1. amorphous In-Ga-Zn-O (In:Ga:Zn = 1:4:1), Ga atom (with a share of the trapped electrons; neighbours O at 1.86, 1.94 and 2.00 Å; nearest metal Ga at 2.49 Å; 2.25 Å from the defect) at an O vacancy (charge 0; the missing O was bonded to 3 Ga; nearest metals Ga at 2.2 Å, Ga at 2.3 Å, Ga at 2.3 Å, Zn at 2.8 Å and Ga at 3.1 Å): LAK on r2SCAN geometries (remark: such values missed their lab check; a learned potential made the glass; includes a lasting rearrangement of the glass) ⁷¹Ga C_Q -22.8 MHz, η (EFG) 0.61
2. the aqueous cleavage of the Si-N bond of Si(NHSiH3)(NH2)2-NHSiH3 (a cluster model of silicon nitride) by HF2⁻ with NH4⁺, 3 further explicit waters, etchant at 1 mol/L, its parts already together, an alternative to the lowest path found, associative path: PBE0-D3(BJ)/SMD//B3LYP-D4 (remark: this method missed its lab check; ωB97M-V's Si-N barriers are far below those from measured etch rates) Gibbs free energy barrier at 25 °C (largest rise from the reactants or any preceding minimum) 49.8 kJ/mol
3. Ru (space group P6_3/mmc, No. 194), C-S pair (interstitial C and S on Ru's site), pair at 4.73 Å in a cell of 96 lattice sites, no bridging host atoms, 6 Ru in the first shell of C: DFT (r2SCAN) displacement of S from the ideal lattice site 0.48 Å
4. uncoated rutile-phase SnO2(110), ordered monolayer of the amine C12H27N (R-NH2 → RNH2*, R = dodecyl), 3.11 molecules per square nanometre, with 2 in the computational cell: optB88-vdW on rev-vdW-DF2 geometries (remark: this kind of calculation missed its lab check; sensitive to the slab's thickness; such changes were mostly too negative) coating-induced work function change Δφ from the vacuum level shift under flat-band conditions -2.45 eV